Calculated properties

At the GGA-PBEsol level, the (010) surface of Sc2TiO5 (space group Cmcm) (10.2 Å film) shows a computed band-gap energy of 3.21 eV.

At the HSE12s level, a Co2AgCu2Al5(010) slab (space group Cm) (6.0 Å slab) shows a computed band-gap energy of 0.00 eV.

According to HSE12, the (001) surface of ullmannite-type IrSbSe (space group P213) (6.2 Å film) has a computed band-gap energy of 1.14 eV.

According to HSE, W5Ir4Ni (space group P4/mmm) has a computed band-gap energy of 0.00 eV.

At the HSE level, the (110) surface of La3Cu (space group P4/mmm) (7.7 Å film) shows a computed band-gap energy of 0.00 eV.

According to DFT-LDA, the (001) surface of Y2AgSe (space group Cmcm) (8.3 Å film) has a computed band-gap energy of 0.00 eV.

At the GGA-PBEsol level, a Cu2CdSiSe3Te(010) slab (space group Cm) (8.2 Å slab) shows a computed band-gap energy of 1.41 eV.

At the r²SCAN level, Ba2Sr2SnS5 (space group Cm) shows a computed band-gap energy of 1.99 eV.

According to r²SCAN, a CaMnSb2(100) slab (space group P4/nmm) (4.3 Å slab) (remark: not the ground state) has a computed band-gap energy of 0.00 eV.

According to HSE, Ta3TiCu6Ga2 (space group Cm) has a computed band-gap energy of 0.00 eV.

At the HSE level, the (010) surface of SrCuBiSe3 (space group P21/m) (4.1 Å film) shows a computed band-gap energy of 2.19 eV.

According to TM, CsKLaBiSe4 (space group P2/m) has a computed band-gap energy of 1.93 eV.

According to MGGAC, Al6PAs5 (space group R3) has a computed band-gap energy of 2.67 eV.

At the HSE level, HfTi2C2N (space group P3m1) shows a computed band-gap energy of 0.00 eV.

According to HSE06@PBE, a (010)-oriented film of KCNS (about 13 Å thick, with oxygen in place of the outermost sulfur) has a computed band-gap energy of 5.32 eV.

According to DFT-LDA, Cs2SnF6 (space group P-3m1) has a computed band-gap energy of 5.84 eV.

At the HSE level, an AlB2-type BaGa2(11-20) slab (4.4 Å slab) shows a computed band-gap energy of 0.00 eV.

According to HSE, a RbAgF2(10-10) slab (space group R-3m) (7.1 Å slab) has a computed band-gap energy of 3.49 eV.

According to DFT-LDA, a Zn2Ge3O8(100) slab (space group C2/m) (9.6 Å slab) has a computed band-gap energy of 2.57 eV.

According to HSE, V2OH4 (space group C2/m) has a computed band-gap energy of 0.00 eV.

At the r²SCAN level, a CaYS2(110) slab (space group P4/mmm) (8.3 Å slab) shows a computed band-gap energy of 0.00 eV.

At the HSE12s level, KNaZnSe2 (space group C2/c) shows a computed band-gap energy of 2.86 eV.

According to HSE, a Ba2CaRuO6(110) slab (space group Fm-3m) (5.9 Å slab) (remark: not the ground state) has a computed band-gap energy of 1.90 eV.

At the HSE level, SiSO (space group I212121) shows a computed band-gap energy of 4.83 eV.

At the PBEsol+DMFT level, a MgScNi(110) slab (space group P4/mmm) (4.5 Å slab) shows a computed band-gap energy of 0.00 eV.

At the HSE level, an AcOBr(100) slab (space group P4/nmm) (10.7 Å slab) shows a computed band-gap energy of 4.75 eV.

At the v2-sregTM level, a (10-10)-oriented film of InBiO2 (around 9 Å in thickness, indices relative to the ordered structure's axes, outermost Bi exchanged for Au) shows a computed band-gap energy of 0.00 eV.

At the r2SCAN+D3(BJ) level, HfZrS2Se2 (space group P21/m) shows a computed band-gap energy of 0.94 eV.

At the HSE level, a Cr2B(101) slab (space group I4/mcm) (6.5 Å slab) shows a computed band-gap energy of 0.00 eV. As measured, bulk Cr2B (tetragonal, I4/mcm) has a band gap of 0 eV (metallic, no gap).

At the HSE level, Sc2HfZr3Zn6 (space group I4mm) shows a computed band-gap energy of 0.00 eV.

At the rVV10 level, a sheet of As2S2Se (space group P21/c) (1 layer) shows a computed band-gap energy of 1.92 eV. In experiments on bulk As2S2Se (amorphous), the optical gap is 2.1 eV.

According to r2SCAN-L, YZn2O6 (space group P-31m) has a computed band-gap energy of 0.00 eV.